First-principles data

Crystal; Symmetry; System; Method; Result
Zr4Ru2NiGa; R-3m; +0.8% uniaxial strain along [0001]; r²SCAN; volume 17.6 Å³/atom
CrNi3S4; P-43m; -; r²SCAN; energy of formation -0.59 eV/atom
Ca4Sb2S; I-42d; +1% isotropic strain within the (001) plane; HSE; volume 28.9 Å³/atom
FeCo3Si2; C2/m; external pressure of 7.5 GPa; PBEsol+DMFT; "largest lasting moment of a d shell in the paramagnet 2.119 μB; largest instantaneous moment of a d shell 2.435 μB"